First-principles data

We ran DFT-PBE on Ni4CaO8 (R-3m) ((0001) biaxial strain, ε = -2.4%) and found that its lattice parameter a is 5.602 Å, its c-axis lattice parameter is 17.00 Å, its ρ is 4.343 g cm⁻³, its nearest-neighbor distance averaged over all atoms is 1.932 Å, its shortest Ni–X distance (X in the first shell) is 1.885 Å and its distance from Ni to its farthest first-shell neighbor is 1.968 Å.

We ran rev-vdW-DF2 on Pd (Fm-3m) and found that its density of states N(E) averaged over approximately EF ± 0.2 eV is 2.273 states/eV per atom, its mean Fermi speed is 2.879 10⁵ m/s, its Voigt–Reuss–Hill shear modulus is 49.38 GPa, its Young's modulus (Voigt–Reuss–Hill average) is 135.9 GPa, its C11 is 219.3 GPa and its C12 is 164.0 GPa. Experimentally, it has a shear modulus of 43 GPa (polycrystal), a Young's modulus of 124 GPa (fcc), a C11 of 227 GPa (cubic, single crystal, 298 K, adiabatic) and a C12 of 171 GPa (fcc, single crystal).